Calculated properties

crystal & symmetry & theory & result \\
\hline
(S8)3(PBr3) & R3m & r2SCAN+rVV10 & mean atoms-in-molecules (AIM) charge on P 0.92 e; mean atoms-in-molecules (AIM) charge on S 0.00 e; mean atoms-in-molecules (AIM) charge on Br -0.31 e \\
Y$_{3}$SiS$_{2}$ & P$\bar{3}$m1, trigonal & r²SCAN & mean atoms-in-molecules (AIM) charge on Y 1.75 e; mean atoms-in-molecules (AIM) charge on Si -2.06 e; mean atoms-in-molecules (AIM) charge on S -1.60 e \\